Si at the coincidence interface of Cu(111) with Ti-terminated TiN(111), one solute atom per 0.66 nm², matched at 4:3 surface cells, rotated by 30°, TiN strained by -2.4% and -2.4% by r2SCAN (remark: this method missed its lab check; an idealized interface, with no sites tried inside the TiN; the conductor would break within itself first) → Rice-Wang change in the work of separation per solute atom (negative if embrittling) (solute on the TiN fracture surface) 0.57 eV, change in the work of separation per area (solute on the TiN fracture surface) 0.14 J/m²
substitutional Mg on the Cu sublattice at the (211) twin boundary in θ-CuAl2, solute concentration at the boundary of 1 atom/0.74 nm² by r2SCAN (remark: not checked against measurements; a lower, rearranged form isn't counted) → Rice-Wang change in the work of separation per solute atom (negative if embrittling) (solute at its most stable site on either fracture surface) -0.85 eV, change in the work of separation per area (solute at its most stable site on either fracture surface) -0.18 J/m², free-surface segregation energy from a substitutional site in bulk CuAl2 (negative if bound) (solute at its most stable site on either fracture surface) -1.56 eV
O at the fcc Cu Σ27(115)[1-10] symmetric tilt grain boundary, solute concentration at the boundary of 1 atom/1.00 nm² by PBEsol (remark: only its sign in r2SCAN was checked against measurements) → Rice-Wang change in the work of separation per solute atom (negative if embrittling) (solute left where the cleavage finds it) -1.35 eV
boron atom occupying an interstitial hole at the Σ3 (111)[1-10] symmetric tilt CSL boundary in CsCl-structure RuAl, solute concentration at the boundary of 1 atom/0.62 nm² by RPBE (remark: not checked against measurements; the fracture surfaces are metastable; the host has moments that may be an artifact) → Rice-Wang change in the work of separation per solute atom (negative if embrittling) (solute at its most stable site on either fracture surface) -1.59 eV
interstitial H at the coincidence interface of C54 TiSi2(001) with Si-terminated 3C-SiC(111), solute coverage of one atom per 0.59 nm², surface unit cells matched 3:7, relative rotation 10.7°, 1.6% and 1% strain on SiC, a < b < c setting by RPBE (remark: the same calculation in r2SCAN missed its lab check; an idealized interface, with no sites tried inside the SiC; includes a transfer of charge that parted faces wouldn't have) → Rice-Wang change in the work of separation per solute atom (negative if embrittling) (solute on the SiC fracture surface) -1.76 eV
Ta impurity at the (11-24) symmetric tilt boundary with [1-100] tilt axis in hexagonal close-packed Ru, solute concentration at the boundary of 1 atom/0.65 nm² by RPBE (remark: only its sign in r2SCAN was checked against measurements) → Rice-Wang change in the work of separation per solute atom (negative if embrittling) (solute left where the cleavage finds it) 0.16 eV
P at the Mo/β-Si3N4 coincidence phase boundary, (110) plane of Mo against (0001) plane of β-Si3N4, solute coverage 1 atom per 1.05 nm², 15:2 coincidence cell, 19.5° rotation, Si3N4 strained 3.6% and 1.5% by r2SCAN (remark: this method missed its lab check; an idealized interface, with no sites tried inside the Si3N4; the fracture surfaces are metastable; includes a transfer of charge that parted faces wouldn't have) → Rice-Wang change in the work of separation per solute atom (negative if embrittling) (solute on the Si3N4 fracture surface) 0.55 eV, change in the work of separation per area (solute on the Si3N4 fracture surface) 0.08 J/m²
oxygen at the coincidence-lattice interface between the (110) face of Mo and the (001) face of TiN, solute coverage 1 atom per 0.84 nm², 12:10 coincidence cell, 26.2° rotation, TiN strained -1.9% and -4.1% by r2SCAN (remark: this method missed its lab check; an idealized interface, with no sites tried inside the TiN; the fracture surfaces are metastable) → Rice-Wang change in the work of separation per solute atom (negative if embrittling) (solute on the Mo fracture surface) -1.71 eV, change in the work of separation per area (solute on the Mo fracture surface) -0.33 J/m²
Al segregated to the coincidence interface between Cu(111) and Ti(0001), 1 solute per 0.66 nm², 4:3 surface unit cell match, twist angle 30°, Ti strain -0.6% and -0.6% by RPBE (remark: the same calculation in r2SCAN missed its lab check; an idealized interface, with no sites tried inside the Ti; the conductor would break within itself first) → Rice-Wang change in the work of separation per solute atom (negative if embrittling) (solute on the Ti fracture surface) 0.84 eV
In at the Cu(111)/3C-SiC(111) coincidence interface with Si-terminated SiC, solute coverage 1 atom per 0.72 nm², 13:9 coincidence cell, 13.9° rotation, SiC strained -1.4% and -1.4% by PBEsol (remark: the same calculation in r2SCAN missed its lab check; an idealized interface, with no sites tried inside the SiC; the conductor would break within itself first) → Rice-Wang change in the work of separation per solute atom (negative if embrittling) (solute on the Cu fracture surface) -1.14 eV
interstitial F at the metastable form of the coincidence interface of C54 TiSi2(001) with N-terminated wurtzite AlN(000-1), solute coverage of one atom per 0.79 nm², surface unit cells matched 4:9, relative rotation 0.1°, 2.5% and 1.9% strain on AlN, a < b < c setting by RPBE (remark: the same calculation in r2SCAN missed its lab check; an idealized interface, with no sites tried inside the AlN; the clean interface may be only metastable; a lower, rearranged form on a fracture surface isn't counted; the conductor would break within itself first; includes a transfer of charge that parted faces wouldn't have) → Rice-Wang change in the work of separation per solute atom (negative if embrittling) (solute on the AlN fracture surface) 1.09 eV
Bi at the Σ5 (210)[001] symmetric tilt grain boundary in fcc Al, one solute atom per 0.89 nm² by PBEsol (remark: only its sign in r2SCAN was checked against measurements) → Rice-Wang change in the work of separation per solute atom (negative if embrittling) (solute left where the cleavage finds it) -0.99 eV
Cl-for-Si substitution at the fluorite NiSi2 Σ3 (111)[1-10] STGB, solute concentration at the boundary of 1 atom/0.88 nm² by r2SCAN (remark: not checked against measurements) → Rice-Wang change in the work of separation per solute atom (negative if embrittling) (solute at its most stable site on either fracture surface) -1.97 eV, change in the work of separation per area (solute at its most stable site on either fracture surface) -0.36 J/m², free-surface segregation energy from a substitutional site in bulk NiSi2 (negative if bound) (solute at its most stable site on either fracture surface) -4.08 eV
O at the coherent interface of Ir(111) with Ru(0001), one solute atom per 0.77 nm², matched at 1:1 surface cells, rotated by 0°, Ru strained by 0.5% and 0.5% by r2SCAN (remark: this method missed its lab check; an idealized interface, with no sites tried inside the Ru; the conductor would break within itself first) → Rice-Wang change in the work of separation per solute atom (negative if embrittling) (solute on the Ru fracture surface) -4.25 eV, change in the work of separation per area (solute on the Ru fracture surface) -0.89 J/m²
Si segregated at the Σ9 (221)[1-10] symmetric tilt grain boundary in fcc Rh, solute concentration at the boundary of 1 atom/0.87 nm² by RPBE (remark: only its sign in r2SCAN was checked against measurements) → Rice-Wang change in the work of separation per solute atom (negative if embrittling) (solute at its most stable site on either fracture surface) -0.30 eV
interstitial H at the coherent interface of C54 TiSi2(001) with O-terminated α-quartz SiO2(0001), solute coverage of one atom per 0.59 nm², surface unit cells matched 1:1, relative rotation 0.1°, -2.9% and -3.4% strain on SiO2, a < b < c setting by PBEsol (remark: the same calculation in r2SCAN missed its lab check; an idealized interface, with no sites tried inside the SiO2; the conductor would break within itself first; the fracture surfaces are metastable; the bare oxygen-rich face may have a lower form) → Rice-Wang change in the work of separation per solute atom (negative if embrittling) (solute on the TiSi2 fracture surface) -0.58 eV
P substituting for Ru at the coincidence interface of RuAl(110) with Si-terminated 3C-SiC(111), solute coverage 1 atom per 1.64 nm², 13:20 coincidence cell, 16.1° rotation, SiC strained 0.8% and -1.3% by RPBE (remark: the same calculation in r2SCAN missed its lab check; an idealized interface, with no sites tried inside the SiC; includes a transfer of charge that parted faces wouldn't have) → Rice-Wang change in the work of separation per solute atom (negative if embrittling) (solute on the SiC fracture surface) -1.80 eV
interstitial F at the metastable form of the coincidence interface of Al3Sc(111) with N-terminated wurtzite AlN(000-1), solute coverage 1 atom per 1.16 nm², 4:13 coincidence cell, 13.9° rotation, AlN strained 3.2% and 3.2% by RPBE (remark: the same calculation in r2SCAN missed its lab check; an idealized interface, with no sites tried inside the AlN; the clean interface may be only metastable; the conductor would break within itself first; the fracture surfaces are metastable) → Rice-Wang change in the work of separation per solute atom (negative if embrittling) (solute on the Al3Sc fracture surface) -1.70 eV
S substituting for Cu at the coincidence interface of Al-terminated θ-CuAl2(001) with Ti(0001), one solute atom per 1.08 nm², matched at 3:15 surface cells, rotated by 15°, Ti strained by 0.1% and -3.6% by RPBE (remark: the same calculation in r2SCAN missed its lab check; an idealized interface, with no sites tried inside the Ti; the partner has distorted; the interface was relaxed in a higher electronic state; the conductor would break within itself first) → Rice-Wang change in the work of separation per solute atom (negative if embrittling) (solute on the Ti fracture surface) -1.51 eV
Co_Si at the (110) twin boundary of MnP-type NiSi, solute concentration at the boundary of 1 atom/0.68 nm² by PBEsol (remark: not checked against measurements; the fracture surfaces are metastable) → Rice-Wang change in the work of separation per solute atom (negative if embrittling) (solute left where the cleavage finds it) 0.38 eV
interstitial O at the Σ3 (111)[1-10] symmetric tilt grain boundary in CsCl-type RhAl, one solute atom per 0.61 nm² by r2SCAN (remark: not checked against measurements; the fracture surfaces are metastable) → Rice-Wang change in the work of separation per solute atom (negative if embrittling) (solute at its most stable site on either fracture surface) -1.92 eV, change in the work of separation per area (solute at its most stable site on either fracture surface) -0.50 J/m², free-surface segregation energy from an interstitial site in bulk RhAl (negative if bound) (solute at its most stable site on either fracture surface) -3.19 eV
Cl segregated to the coincidence interface between Cu(111) and Ru(0001), 1 solute per 0.72 nm², 13:12 surface unit cell match, twist angle 16.1°, Ru strain -2.7% and -2.7% by r2SCAN (remark: this method missed its lab check; an idealized interface, with no sites tried inside the Ru; the conductor would break within itself first) → Rice-Wang change in the work of separation per solute atom (negative if embrittling) (solute on the Ru fracture surface) -3.59 eV, change in the work of separation per area (solute on the Ru fracture surface) -0.80 J/m²
Al at the coincidence interface of Ru(0001) with Al-terminated α-Al2O3(0001), one solute atom per 0.76 nm², matched at 3:1 surface cells, rotated by 30°, Al2O3 strained by -1.6% and -1.6% by RPBE (remark: the same calculation in r2SCAN missed its lab check; an idealized interface, with no sites tried inside the Al2O3; the cell's two interfaces act on each other across the thin layer) → Rice-Wang change in the work of separation per solute atom (negative if embrittling) (solute on the Ru fracture surface) -0.29 eV
H-decorated bcc Mo Σ3(110) twist GB, solute concentration at the boundary of 1 atom/0.84 nm² by PBEsol (remark: only its sign in r2SCAN was checked against measurements) → Rice-Wang change in the work of separation per solute atom (negative if embrittling) (solute left where the cleavage finds it) -0.76 eV
B-for-Si substitution at the (112)[1-10] symmetric tilt grain boundary in WSi2 with the C11b structure, solute concentration at the boundary of 1 atom/0.82 nm² by PBEsol (remark: not checked against measurements) → Rice-Wang change in the work of separation per solute atom (negative if embrittling) (solute at its most stable site on either fracture surface) 1.22 eV
interstitial B at the coincidence interface of C54 TiSi2(001) with Ti-terminated TiN(111), one solute atom per 1.38 nm², matched at 7:19 surface cells, rotated by 4.2°, TiN strained by -3.1% and -3.6%, with a the shortest axis and c the longest by PBEsol (remark: the same calculation in r2SCAN missed its lab check; an idealized interface, with no sites tried inside the TiN; the host has moments that may be an artifact; the interface was relaxed in a higher electronic state; the conductor would break within itself first) → Rice-Wang change in the work of separation per solute atom (negative if embrittling) (solute on the TiSi2 fracture surface) 0.33 eV
Ru_Al at the Σ3 (111)[1-10] STGB in CsCl-type NiAl, solute concentration at the boundary of 1 atom/0.57 nm² by r2SCAN (remark: not checked against measurements) → Rice-Wang change in the work of separation per solute atom (negative if embrittling) (solute left where the cleavage finds it) 0.84 eV, change in the work of separation per area (solute left where the cleavage finds it) 0.24 J/m², free-surface segregation energy from a substitutional site in bulk NiAl (negative if bound) (solute left where the cleavage finds it) 0.22 eV
Ti replacing Si at the Σ11 (113)[1-10] STGB in fluorite-structure CoSi2, solute concentration at the boundary of 1 atom/0.94 nm² by RPBE (remark: not checked against measurements; the fracture surfaces are metastable) → Rice-Wang change in the work of separation per solute atom (negative if embrittling) (solute left where the cleavage finds it) 0.27 eV
Cu at the coincidence interface of Mo(110) with O-terminated α-quartz SiO2(0001), one solute atom per 1.19 nm², matched at 17:6 surface cells, rotated by 4.7°, SiO2 strained by -0.9% and -4.3% by r2SCAN (remark: this method missed its lab check; an idealized interface, with no sites tried inside the SiO2; the partner has distorted; the conductor would break within itself first; the fracture surfaces are metastable; the bare oxygen-rich face may have a lower form) → Rice-Wang change in the work of separation per solute atom (negative if embrittling) (solute on the Mo fracture surface) -1.03 eV, change in the work of separation per area (solute on the Mo fracture surface) -0.14 J/m²
Mn at a Σ = 5 (001) twist boundary in fcc Ir, solute concentration at the boundary of 1 atom/0.74 nm² by r2SCAN (remark: only its sign was checked against measurements) → Rice-Wang change in the work of separation per solute atom (negative if embrittling) (solute at its most stable site on either fracture surface) -0.17 eV, change in the work of separation per area (solute at its most stable site on either fracture surface) -0.04 J/m²
Al3Sc (L12, Cu3Au structure type), Σ5 (210)[001] symmetric tilt GB, S on Sc site, solute concentration at the boundary of 1 atom/1.12 nm² by r2SCAN (remark: not checked against measurements; a lower, rearranged form isn't counted) → Rice-Wang change in the work of separation per solute atom (negative if embrittling) (solute at its most stable site on either fracture surface) -1.34 eV, change in the work of separation per area (solute at its most stable site on either fracture surface) -0.19 J/m², free-surface segregation energy from a substitutional site in bulk Al3Sc (negative if bound) (solute at its most stable site on either fracture surface) -2.65 eV
B substituting for Si at the (211) twin boundary in C11b MoSi2, one solute atom per 0.85 nm² by r2SCAN (remark: not checked against measurements) → Rice-Wang change in the work of separation per solute atom (negative if embrittling) (solute at its most stable site on either fracture surface) 0.41 eV, change in the work of separation per area (solute at its most stable site on either fracture surface) 0.08 J/m², free-surface segregation energy from a substitutional site in bulk MoSi2 (negative if bound) (solute at its most stable site on either fracture surface) -0.68 eV